DFT results

* non-crystalline In–Ga–Zn oxide with [In]:[Ga]:[Zn] = 5:1:3, hydroxyl's O at interstitial H (charge +1): r2SCAN with half a core hole (remark: such values missed their lab check; a learned potential made the glass; some sites aren't minima in HSE06; some sites include a lasting rearrangement of the glass) onset of the O K-edge absorption (where the cross-section reaches 0.25 Mb, with 1 eV broadening, calibrated to ZnO's measured peak, mean over 25 sites) 533.29 eV, onset of the O K-edge absorption (where the cross-section reaches 0.25 Mb, with 1 eV broadening, calibrated to ZnO's measured peak, lowest of 25 sites) 532.26 eV, onset of the O K-edge absorption (where the cross-section reaches 0.25 Mb, with 1 eV broadening, calibrated to ZnO's measured peak, highest of 25 sites) 534.35 eV, scatter (1σ) of the onset of the O K-edge absorption (over 25 sites) 0.51 eV, onset of the O K-edge absorption (where the cross-section reaches 0.25 Mb, with 1 eV broadening, calibrated to ZnO's measured peak, mean over the 8 sites where it's bonded to 2 In and 1 Zn) 533.19 eV, onset of the O K-edge absorption (where the cross-section reaches 0.25 Mb, with 1 eV broadening, calibrated to ZnO's measured peak, mean over the 7 sites where it's bonded to 3 In) 532.91 eV
* a-InGaZnO4 obtained at a quenching rate of 270 K ps⁻¹, hydroxyl's O at interstitial H (charge +1): LAK with a full core hole on r2SCAN geometries (remark: such values missed their lab check; a learned potential made the glass; some sites include a lasting rearrangement of the glass) onset of the O K-edge absorption (where the cross-section reaches 0.25 Mb, with 1 eV broadening, calibrated to ZnO's measured peak, mean over 36 sites) 533.52 eV, onset of the O K-edge absorption (where the cross-section reaches 0.25 Mb, with 1 eV broadening, calibrated to ZnO's measured peak, lowest of 36 sites) 532.76 eV, onset of the O K-edge absorption (where the cross-section reaches 0.25 Mb, with 1 eV broadening, calibrated to ZnO's measured peak, highest of 36 sites) 534.23 eV, scatter (1σ) of the onset of the O K-edge absorption (over 36 sites) 0.41 eV, onset of the O K-edge absorption (where the cross-section reaches 0.25 Mb, with 1 eV broadening, calibrated to ZnO's measured peak, mean over the 7 sites where it's bonded to 2 In and 1 Zn) 533.20 eV, onset of the O K-edge absorption (where the cross-section reaches 0.25 Mb, with 1 eV broadening, calibrated to ZnO's measured peak, mean over the 4 sites where it's bonded to 1 In and 1 Ga) 533.62 eV
* a-InGaO (In:Ga = 1:5), O atom (neighbours Ga at 1.85 Å (which has 4 O), Ga at 1.85 Å (4 O), Ga at 1.97 Å (5 O); 2.5 Å from the defect) at an O vacancy (charge 0; the missing O was bonded to 3 Ga; nearest metals Ga at 1.5 Å, Ga at 2.0 Å, Ga at 2.1 Å, In at 3.5 Å and Ga at 3.7 Å), 1 eV broadening, energy scale calibrated to ZnO's measured peak: LAK with a full core hole on r2SCAN geometries (remark: such values missed their lab check; a learned potential made the glass) onset of the O K-edge absorption (where the cross-section reaches 0.25 Mb) 532.37 eV, centroid of the O K-edge absorption (over 528 to 548 eV) 539.01 eV, peak energy of the O K-edge absorption (1st of 4 peaks) 533.6 eV, peak energy of the O K-edge absorption (2nd of 4 peaks) 535.2 eV, peak energy of the O K-edge absorption (3rd of 4 peaks) 539.5 eV, peak energy of the O K-edge absorption (4th of 4 peaks) 541.2 eV
* a-GaZnO (Ga:Zn = 2:1), O atom (neighbours Ga at 1.79 Å (which has 4 O), Zn at 1.89 Å (4 O), Zn at 1.98 Å (4 O)), defect-free, quenched sample 7, 1 eV broadening, energy scale calibrated to ZnO's measured peak: LAK with a full core hole on r2SCAN geometries (remark: such values missed their lab check; a learned potential made the glass) onset of the O K-edge absorption (where the cross-section reaches 0.25 Mb) 532.16 eV, centroid of the O K-edge absorption (over 528 to 548 eV) 538.66 eV, peak energy of the O K-edge absorption (1st of 3 peaks) 534.1 eV, peak energy of the O K-edge absorption (2nd of 3 peaks) 536.0 eV, peak energy of the O K-edge absorption (3rd of 3 peaks) 546.5 eV
* a-InGaO (In:Ga = 1:1), O atom (neighbours Ga at 1.84 Å (which has 4 O), In at 2.08 Å (5 O), In at 2.14 Å (5 O); 3.66 Å from the defect) at an O vacancy (charge +2; the missing O was bonded to 1 In and 2 Ga; nearest metals Ga at 1.7 Å, Ga at 1.8 Å, In at 2.1 Å, Ga at 2.9 Å and Ga at 3.2 Å), 1 eV broadening, energy scale calibrated to ZnO's measured peak: r2SCAN with a full core hole (remark: such values missed their lab check; a learned potential made the glass; includes a lasting rearrangement of the glass) onset of the O K-edge absorption (where the cross-section reaches 0.25 Mb) 532.02 eV, centroid of the O K-edge absorption (over 528 to 548 eV) 538.45 eV, peak energy of the O K-edge absorption (1st of 3 peaks) 533.5 eV, peak energy of the O K-edge absorption (2nd of 3 peaks) 536.1 eV, peak energy of the O K-edge absorption (3rd of 3 peaks) 539.9 eV
* non-crystalline In–Ga–Zn oxide with [In]:[Ga]:[Zn] = 2:3:1, O atom (neighbours Zn at 1.90 Å (which has 4 O), Ga at 2.06 Å (5 O), In at 2.15 Å (6 O), In at 2.33 Å (6 O)), defect-free, quenched sample 6, rearranged to a lower form, 1 eV broadening, energy scale calibrated to ZnO's measured peak: r2SCAN with a full core hole (remark: such values missed their lab check; a learned potential made the glass) onset of the O K-edge absorption (where the cross-section reaches 0.25 Mb) 532.11 eV, centroid of the O K-edge absorption (over 528 to 548 eV) 538.00 eV, peak energy of the O K-edge absorption (1st of 3 peaks) 533.7 eV, peak energy of the O K-edge absorption (2nd of 3 peaks) 538.2 eV, peak energy of the O K-edge absorption (3rd of 3 peaks) 543.1 eV
* non-crystalline In–Ga–Zn oxide with [In]:[Ga]:[Zn] = 1:1:4, O atom (neighbours Zn at 1.94 Å (which has 4 O), Zn at 1.98 Å (4 O), Zn at 2.01 Å (4 O), Zn at 2.17 Å (5 O); 2.06 Å from the defect) at an O vacancy (charge +2; the missing O was bonded to 4 Zn; nearest metals Zn at 1.9 Å, Zn at 2.0 Å, Zn at 2.2 Å, Zn at 2.5 Å and Zn at 3.4 Å), 1 eV broadening, energy scale calibrated to ZnO's measured peak: r2SCAN with half a core hole (remark: such values missed their lab check; a learned potential made the glass; includes a lasting rearrangement of the glass) onset of the O K-edge absorption (where the cross-section reaches 0.25 Mb) 531.13 eV, centroid of the O K-edge absorption (over 528 to 548 eV) 538.78 eV, peak energy of the O K-edge absorption (1st of 2 peaks) 535.4 eV, peak energy of the O K-edge absorption (2nd of 2 peaks) 543.4 eV
* non-crystalline In–Ga–Zn oxide with [In]:[Ga]:[Zn] = 2:1:1, O atom (of a hydroxyl; neighbours In at 2.13 Å (which has 4 O), In at 2.39 Å (6 O), In at 2.57 Å (6 O); H at 0.968 Å; 0.97 Å from the defect) at interstitial H (charge +1; as a hydroxyl; nearest metals In at 2.6 Å, In at 2.8 Å, In at 2.8 Å, In at 3.0 Å and Ga at 3.1 Å), 1 eV broadening, energy scale calibrated to ZnO's measured peak: LAK with a full core hole on r2SCAN geometries (remark: such values missed their lab check; a learned potential made the glass) onset of the O K-edge absorption (where the cross-section reaches 0.25 Mb) 532.74 eV, centroid of the O K-edge absorption (over 528 to 548 eV) 538.79 eV, peak energy of the O K-edge absorption (1st of 2 peaks) 535.1 eV, peak energy of the O K-edge absorption (2nd of 2 peaks) 541.6 eV
* amorphous Ga2O3, O atom (neighbours Ga at 1.86 Å (which has 4 O), Ga at 1.87 Å (4 O), Ga at 1.92 Å (4 O); 2.36 Å from the defect) at an O vacancy (charge 0; the missing O was bonded to 3 Ga; nearest metals Ga at 1.6 Å, Ga at 1.8 Å, Ga at 2.1 Å, Ga at 3.1 Å and Ga at 3.3 Å), 1 eV broadening, energy scale calibrated to ZnO's measured peak: LAK with a full core hole on r2SCAN geometries (remark: such values missed their lab check; a learned potential made the glass) onset of the O K-edge absorption (where the cross-section reaches 0.25 Mb) 532.17 eV, centroid of the O K-edge absorption (over 528 to 548 eV) 538.89 eV, peak energy of the O K-edge absorption (1st of 4 peaks) 533.2 eV, peak energy of the O K-edge absorption (2nd of 4 peaks) 537.0 eV, peak energy of the O K-edge absorption (3rd of 4 peaks) 539.9 eV, peak energy of the O K-edge absorption (4th of 4 peaks) 542.9 eV
* amorphous In-Ga oxide (In:Ga = 1:2), O atom (of a hydroxyl; neighbours Ga at 1.86 Å (which has 5 O), In at 2.28 Å (5 O); H at 0.973 Å; 0.97 Å from the defect) at interstitial H (charge +1; as a hydroxyl; nearest metals Ga at 2.5 Å, In at 2.9 Å, In at 2.9 Å, Ga at 3.0 Å and Ga at 3.2 Å), 1 eV broadening, energy scale calibrated to ZnO's measured peak: r2SCAN with a full core hole (remark: such values missed their lab check; a learned potential made the glass; the structure isn't a minimum in HSE06) onset of the O K-edge absorption (where the cross-section reaches 0.25 Mb) 533.77 eV, centroid of the O K-edge absorption (over 528 to 548 eV) 539.22 eV, peak energy of the O K-edge absorption (1st of 2 peaks) 536.7 eV, peak energy of the O K-edge absorption (2nd of 2 peaks) 540.1 eV
* amorphous In-Ga-Zn oxide (In:Ga:Zn = 1:2:1), O atom (neighbours Ga at 1.82 Å (which has 4 O), Ga at 1.85 Å (4 O), Zn at 1.97 Å (4 O)), defect-free, quenched sample 5, 1 eV broadening, energy scale calibrated to ZnO's measured peak: r2SCAN with half a core hole (remark: such values missed their lab check; a learned potential made the glass) onset of the O K-edge absorption (where the cross-section reaches 0.25 Mb) 532.74 eV, centroid of the O K-edge absorption (over 528 to 548 eV) 539.55 eV, peak energy of the O K-edge absorption (1st of 4 peaks) 535.1 eV, peak energy of the O K-edge absorption (2nd of 4 peaks) 537.6 eV, peak energy of the O K-edge absorption (3rd of 4 peaks) 540.3 eV, peak energy of the O K-edge absorption (4th of 4 peaks) 547.2 eV
* amorphous In-Ga-Zn oxide (In:Ga:Zn = 3:2:1), O atom (neighbours Ga at 1.88 Å (which has 5 O), Zn at 1.98 Å (4 O), In at 2.12 Å (6 O), Ga at 2.22 Å (5 O)), defect-free, quenched sample 4, 1 eV broadening, energy scale calibrated to ZnO's measured peak: r2SCAN with half a core hole (remark: such values missed their lab check; a learned potential made the glass) onset of the O K-edge absorption (where the cross-section reaches 0.25 Mb) 532.50 eV, centroid of the O K-edge absorption (over 528 to 548 eV) 539.32 eV, peak energy of the O K-edge absorption (1st of 3 peaks) 534.9 eV, peak energy of the O K-edge absorption (2nd of 3 peaks) 538.9 eV, peak energy of the O K-edge absorption (3rd of 3 peaks) 543.7 eV
* a-InZnO (In:Zn = 1:2), O atom (neighbours Zn at 2.01 Å (which has 5 O), Zn at 2.03 Å (4 O), Zn at 2.12 Å (4 O), In at 2.13 Å (6 O)), defect-free, quenched sample 7, 1 eV broadening, energy scale calibrated to ZnO's measured peak: r2SCAN with a full core hole (remark: such values missed their lab check; a learned potential made the glass) onset of the O K-edge absorption (where the cross-section reaches 0.25 Mb) 532.04 eV, centroid of the O K-edge absorption (over 528 to 548 eV) 538.37 eV, peak energy of the O K-edge absorption (1st of 3 peaks) 534.7 eV, peak energy of the O K-edge absorption (2nd of 3 peaks) 537.0 eV, peak energy of the O K-edge absorption (3rd of 3 peaks) 541.5 eV
* amorphous In-Ga oxide (In:Ga = 3:1), O atom (neighbours Ga at 1.93 Å (which has 4 O), In at 2.11 Å (5 O), In at 2.21 Å (6 O), In at 2.24 Å (6 O)), defect-free, quenched sample 5, 1 eV broadening, energy scale calibrated to ZnO's measured peak: LAK with a full core hole on r2SCAN geometries (remark: such values missed their lab check; a learned potential made the glass) onset of the O K-edge absorption (where the cross-section reaches 0.25 Mb) 532.34 eV, centroid of the O K-edge absorption (over 528 to 548 eV) 538.26 eV, peak energy of the O K-edge absorption (1st of 2 peaks) 533.9 eV, peak energy of the O K-edge absorption (2nd of 2 peaks) 538.9 eV
* non-crystalline In–Ga–Zn oxide with [In]:[Ga]:[Zn] = 2:1:3, O atom (neighbours Ga at 1.85 Å (which has 4 O), Ga at 1.86 Å (5 O), Zn at 1.91 Å (4 O)), defect-free, quenched sample 1, 1 eV broadening, energy scale calibrated to ZnO's measured peak: r2SCAN with half a core hole (remark: such values missed their lab check; a learned potential made the glass) onset of the O K-edge absorption (where the cross-section reaches 0.25 Mb) 532.78 eV, centroid of the O K-edge absorption (over 528 to 548 eV) 539.37 eV, peak energy of the O K-edge absorption (1st of 4 peaks) 534.9 eV, peak energy of the O K-edge absorption (2nd of 4 peaks) 536.7 eV, peak energy of the O K-edge absorption (3rd of 4 peaks) 540.3 eV, peak energy of the O K-edge absorption (4th of 4 peaks) 543.4 eV
* non-crystalline In–Ga–Zn oxide with [In]:[Ga]:[Zn] = 10:1:1, O atom (neighbours In at 2.12 Å (which has 6 O), In at 2.15 Å (5 O), In at 2.20 Å (6 O), In at 2.27 Å (5 O)), defect-free, quenched sample 7, 1 eV broadening, energy scale calibrated to ZnO's measured peak: LAK with a full core hole on r2SCAN geometries (remark: such values missed their lab check; a learned potential made the glass) onset of the O K-edge absorption (where the cross-section reaches 0.25 Mb) 531.87 eV, centroid of the O K-edge absorption (over 528 to 548 eV) 538.04 eV, peak energy of the O K-edge absorption (1st of 2 peaks) 533.8 eV, peak energy of the O K-edge absorption (2nd of 2 peaks) 538.9 eV
* non-crystalline In–Ga–Zn oxide with [In]:[Ga]:[Zn] = 1:3:2, O atom (neighbours Ga at 1.83 Å (which has 4 O), Zn at 2.03 Å (4 O), Zn at 2.06 Å (4 O), In at 2.30 Å (6 O)), defect-free, quenched sample 5, 1 eV broadening, energy scale calibrated to ZnO's measured peak: LAK with a full core hole on r2SCAN geometries (remark: such values missed their lab check; a learned potential made the glass) onset of the O K-edge absorption (where the cross-section reaches 0.25 Mb) 532.43 eV, centroid of the O K-edge absorption (over 528 to 548 eV) 538.26 eV, peak energy of the O K-edge absorption (1st of 3 peaks) 534.9 eV, peak energy of the O K-edge absorption (2nd of 3 peaks) 539.4 eV, peak energy of the O K-edge absorption (3rd of 3 peaks) 544.6 eV
* non-crystalline In–Ga–Zn oxide with [In]:[Ga]:[Zn] = 1:3:6, mean spectrum of 8 random O atoms, defect-free, quenched sample 7, 1 eV broadening, energy scale calibrated to ZnO's measured peak: r2SCAN with half a core hole (remark: such values missed their lab check; a learned potential made the glass) onset of the O K-edge absorption (where the cross-section reaches 0.25 Mb) 531.77 eV, centroid of the O K-edge absorption (over 528 to 548 eV) 538.93 eV, peak energy of the O K-edge absorption (the only peak) 537.3 eV
* non-crystalline In–Ga–Zn oxide with [In]:[Ga]:[Zn] = 2:2:1, O atom (neighbours Ga at 1.85 Å (which has 4 O), Ga at 1.99 Å (6 O), In at 2.07 Å (6 O)), defect-free, quenched sample 7, rearranged to a lower form, 1 eV broadening, energy scale calibrated to ZnO's measured peak: r2SCAN with a full core hole (remark: such values missed their lab check; a learned potential made the glass) onset of the O K-edge absorption (where the cross-section reaches 0.25 Mb) 531.87 eV, centroid of the O K-edge absorption (over 528 to 548 eV) 538.67 eV, peak energy of the O K-edge absorption (1st of 4 peaks) 534.3 eV, peak energy of the O K-edge absorption (2nd of 4 peaks) 538.0 eV, peak energy of the O K-edge absorption (3rd of 4 peaks) 541.7 eV, peak energy of the O K-edge absorption (4th of 4 peaks) 545.7 eV
* a-GaZnO (Ga:Zn = 1:1), O atom (neighbours Ga at 1.89 Å (which has 4 O), Ga at 1.90 Å (4 O), Zn at 2.14 Å (4 O), Zn at 2.28 Å (5 O)), defect-free, quenched sample 4, 1 eV broadening, energy scale calibrated to ZnO's measured peak: r2SCAN with a full core hole (remark: such values missed their lab check; a learned potential made the glass) onset of the O K-edge absorption (where the cross-section reaches 0.25 Mb) 532.73 eV, centroid of the O K-edge absorption (over 528 to 548 eV) 538.32 eV, peak energy of the O K-edge absorption (1st of 2 peaks) 535.2 eV, peak energy of the O K-edge absorption (2nd of 2 peaks) 537.6 eV
* amorphous In-Ga-Zn oxide (In:Ga:Zn = 1:1:2), O atom (neighbours Ga at 1.83 Å (which has 4 O), Zn at 1.89 Å (3 O), In at 2.11 Å (5 O); 3.67 Å from the defect) at an O vacancy (charge +2; the missing O was bonded to 1 In and 2 Zn; nearest metals Zn at 2.0 Å, Zn at 2.4 Å, In at 2.7 Å, Ga at 3.1 Å and Ga at 3.5 Å), 1 eV broadening, energy scale calibrated to ZnO's measured peak: r2SCAN with half a core hole (remark: such values missed their lab check; a learned potential made the glass) onset of the O K-edge absorption (where the cross-section reaches 0.25 Mb) 531.87 eV, centroid of the O K-edge absorption (over 528 to 548 eV) 539.06 eV, peak energy of the O K-edge absorption (1st of 5 peaks) 534.9 eV, peak energy of the O K-edge absorption (2nd of 5 peaks) 537.4 eV, peak energy of the O K-edge absorption (3rd of 5 peaks) 539.9 eV, peak energy of the O K-edge absorption (4th of 5 peaks) 542.4 eV
* a-GaZnO (Ga:Zn = 5:1), O atom (neighbours Zn at 1.89 Å (which has 3 O), Ga at 1.91 Å (5 O), Ga at 1.94 Å (6 O)), defect-free, quenched sample 6, 1 eV broadening, energy scale calibrated to ZnO's measured peak: r2SCAN with a full core hole (remark: such values missed their lab check; a learned potential made the glass) onset of the O K-edge absorption (where the cross-section reaches 0.25 Mb) 532.12 eV, centroid of the O K-edge absorption (over 528 to 548 eV) 538.88 eV, peak energy of the O K-edge absorption (1st of 4 peaks) 534.0 eV, peak energy of the O K-edge absorption (2nd of 4 peaks) 537.1 eV, peak energy of the O K-edge absorption (3rd of 4 peaks) 540.3 eV, peak energy of the O K-edge absorption (4th of 4 peaks) 546.9 eV
* a-InZnO (In:Zn = 5:1), O atom (neighbours Zn at 2.06 Å (which has 4 O), In at 2.17 Å (5 O), In at 2.22 Å (6 O), In at 2.33 Å (5 O); 2.49 Å from the defect) at an O vacancy (charge 0; the missing O was bonded to 3 In and 1 Zn; nearest metals In at 2.1 Å, Zn at 2.1 Å, In at 2.1 Å, In at 2.4 Å and In at 3.8 Å), 1 eV broadening, energy scale calibrated to ZnO's measured peak: LAK with a full core hole on r2SCAN geometries (remark: such values missed their lab check; a learned potential made the glass; it may ionize in a larger cell) onset of the O K-edge absorption (where the cross-section reaches 0.25 Mb) 531.28 eV, centroid of the O K-edge absorption (over 528 to 548 eV) 537.75 eV, peak energy of the O K-edge absorption (1st of 2 peaks) 533.2 eV, peak energy of the O K-edge absorption (2nd of 2 peaks) 538.1 eV
* a-GaZnO (Ga:Zn = 1:2), O atom (neighbours Ga at 1.83 Å (which has 4 O), Zn at 2.03 Å (4 O), Zn at 2.03 Å (4 O), Zn at 2.11 Å (5 O)), defect-free, quenched sample 3, 1 eV broadening, energy scale calibrated to ZnO's measured peak: r2SCAN with a full core hole (remark: such values missed their lab check; a learned potential made the glass) onset of the O K-edge absorption (where the cross-section reaches 0.25 Mb) 532.34 eV, centroid of the O K-edge absorption (over 528 to 548 eV) 538.57 eV, peak energy of the O K-edge absorption (1st of 2 peaks) 535.5 eV, peak energy of the O K-edge absorption (2nd of 2 peaks) 544.0 eV